Crystal	Case	Theory	Remark	C 1s binding energy (referenced to the vacuum level of the adsorbate-free surface, calibrated to one measured line) [eV]
(101)-oriented α-cristobalite SiO$_{2}$ with a single-silanol surface concentration of 4.9 × 10¹⁴ cm⁻²	C atom (in C8H21HfN2O; bonded to 2 H, N and C; one of 4 alike) of the adsorbed product of the step O-Hf(NEt2)3* + H2O → O-Hf(NEt2)2(OH)* + HNEt2 (earlier: Hf(NEt2)4 binds at O-H and loses NEt2 as HNEt2), at a coverage of 0.61/nm²	PBEsol ΔSCF on r²SCAN+rVV10 geometries	its lab check passed, but had no case like this; the product may have lower forms	290.55